## CaPbN2 (#166)
the study of doping limits (r2SCAN+rVV10, against HSE06's band edges) results
Fermi-level limit for hole doping, measured upward from the top of the valence band: 0.83 eV
n-type Fermi-level limit below EC: 0.35 eV

## (221)-oriented L12 Cu3Al surface (#221)
r2SCAN results
vacuum work function: 4.64 eV

## aluminum sulfide (#160)
vdW-DF3-opt2 results
density ρ: 2.57 g/cm^3
ΔE vs. competing phases: 25 meV per atom
experiment: Al2S3 (hexagonal, P63mc): density = 2.37 g/cm³

## yttrium indium oxide (#62)
HSE06 results
formation energy: -2.62 eV atom⁻¹